First-principles data

r2SCAN+rVV10 gives the (100) surface of Y2Zn2Al [P4/mbm] (10.4 Å film) an E_vac − EF of 3.1 eV.

GGA-PBEsol gives a (11-20)-oriented film of Zr2InN (thickness t ≈ 10 Å (ordered-cell indices)) an E_vac − EF of 3.4 eV.

HSE predicts that the (110) face of HfPd2Cu [P4/mmm, No. 123] (9.4 Å slab) has an E_vac − EF of 4.3 eV.

HSE predicts that the (101) face of Sc2HfIn3 [P4/mmm, No. 123] (9.2 Å slab) has an E_vac − EF of 3.6 eV.

DFT-LDA gives the (11-20) surface of Sc4Ag2ZnGa [R-3m] (7.1 Å film) an E_vac − EF of 4.1 eV.

GGA-PBEsol gives a (001)-oriented film of PtPd3Ag2 (~8 Å thick, indexed on the ordered crystal's axes, outermost Ag replaced by Au) an E_vac − EF of 5.3 eV.

HSE predicts that the (10-10) face of YbCuBi [P63mc, No. 186] (15.9 Å slab) has an E_vac − EF of 3.9 eV.

GGA-PBEsol predicts that the (10-11) face of IrRhPd [P-3m1, No. 164] (9.2 Å slab) has an E_vac − EF of 5.3 eV.

HSE predicts that the (100) face of La2Pd2Sn [P4/mbm, No. 127] (15.6 Å slab) has an E_vac − EF of 2.6 eV.

r²SCAN gives a (001)-oriented film of BaCuSe2 (thickness t ≈ 9 Å (ordered-cell indices)) an E_vac − EF of 4.9 eV.

HSEsol predicts that the (100) face of PtCuAl4 [C2/m, No. 12] (6.7 Å slab) has an E_vac − EF of 4.3 eV.

WC predicts that the (101) face of CaCu4Zn2 [I4/mmm, No. 139] (11.7 Å slab) has an E_vac − EF of 4.1 eV.

GGA-PBEsol gives the (100) surface of Sc3AsTe [P21/m] (6.4 Å film) an E_vac − EF of 2.8 eV.

HSE gives a (110)-oriented film of Ta2W (slab thickness ca. 9 Å, Miller indices {611} in the underlying cubic lattice, Mn substitution at the outermost W positions) an E_vac − EF of 3.9 eV.

PBEsol+SOC predicts that the (100) face of Pd3Ni [I4/mmm, No. 139] (3.8 Å slab) has an E_vac − EF of 5.1 eV.

GGA-PBEsol predicts that the (100) face of Sc5Bi4Se [I4/mmm, No. 139] (8.3 Å slab) has an E_vac − EF of 3.9 eV.

GGA-PBEsol predicts that the (100) face of Nb3Ni5Sb5 [C2, No. 5] (13.8 Å slab) (remark: doubtful: the k-mesh, or the interpolation on it, may be too coarse) has an E_vac − EF of 4.5 eV.

HISS gives the (100) face of YNbSi [I4/mmm, No. 139] (5.9 Å slab) an E_vac − EF of 3.7 eV.

TASK predicts that the (010) surface of MoCr [Cmmm] (12.8 Å film) has an E_vac − EF of 4.3 eV.

vdW-DF3-opt2 predicts that a (111)-oriented film of IrRh3 (around 11 Å in thickness) has an E_vac − EF of 5.6 eV.

optB88-vdW predicts that the point defect Mo_Ta^{0} (site 2 of 2) in a sheet of Ta2Mo3S10 (30-site supercell) has an E_vac − EF of 6.1 eV.

r2SCAN+rVV10 predicts that the (101) face of Rh4Ni [I4/mmm, No. 139] (7.9 Å slab) has an E_vac − EF of 4.6 eV.

HSE gives the (110) face of Pd5Ni [P4/mmm, No. 123] (5.8 Å slab) an E_vac − EF of 4.8 eV.

WC gives the (0001) face of Ti3W4 [R-3m, No. 166] (12.7 Å slab) an E_vac − EF of 4.2 eV.

GGA-PBEsol gives a (311) film of PtAl2 (about 7 Å thick, with Ni for the outermost Al) an E_vac − EF of 4.3 eV.

MVS predicts that the (100) face of ScZrAl [I4mm, No. 107] (11.0 Å slab) has an E_vac − EF of 3.6 eV.

r2SCAN+SOC gives the (001) face of Ba2SnBi2 [Immm, No. 71] (5.1 Å slab) an E_vac − EF of 1.9 eV.

r2SCAN+D3(BJ)-ATM+SOC predicts that the (100) face of Y5Bi4Se [I4/m, No. 87] (4.8 Å slab) has an E_vac − EF of 3.6 eV.

HSE12s predicts that the (001) face of TaVSi [Pnma, No. 62] (7.8 Å slab) has an E_vac − EF of 4.3 eV.

r²SCAN predicts that the (100) surface of Ta3Al2 [P4/mbm] (10.4 Å film) has an E_vac − EF of 4.3 eV.

r2SCAN+SOC gives the (100) face of LaCuAlSi2 [I-4m2, No. 119] (8.1 Å slab) an E_vac − EF of 3.8 eV.

r²SCAN predicts that the (11-20) surface of NiBiTe [P3m1] (12.0 Å film) has an E_vac − EF of 4.6 eV.